DFT results

GaPdMg₂Ba [#123] by r²SCAN -> L* 77, CIELAB a* -3, CIELAB b* -4, CIELAB chroma C* 5
Zr₄ON₃ [#65] by r²SCAN -> daylight transmittance of a 10 nm film 37 %, bandwidth of hyperbolic dispersion 0.00 eV, average interband contribution to Im(ε) in the 800–2500 nm range 43